According to r2SCAN+rVV10, Si(111), with one Cl on each top Si atom, after adsorbing 10.4 Cl per nm² (1.15 nm² cell) (remark: a rebuilt layer, which a real surface needn't reach; from a provisional projection) has an average ICOHP of the intact Si–Si back bonds before surface modification, for a lifted surface Si that binds 1 added Cl of -5.52 eV and a bond-averaged ICOHP of the back bonds to Si left intact by the modification (modified surface, outwardly displaced surface Si bound to 1 added Cl) of -5.41 eV.

At the r2SCAN+rVV10 level, α-SiO2(0001) (quartz, bare siloxane termination + 4.9 adsorbed HF per nm²) (in-plane supercell area: 1.44 nm2) (remark: a rebuilt layer, which a real surface needn't reach; from a provisional projection) shows an average O-Si back-bond ICOHP before surface modification (bonds that stay intact, surface O that receives 1 added H) of -9.03 eV and a mean ICOHP of remaining oxygen–silicon back bonds after the modification at surface O attached to 1 added H of -9.14 eV.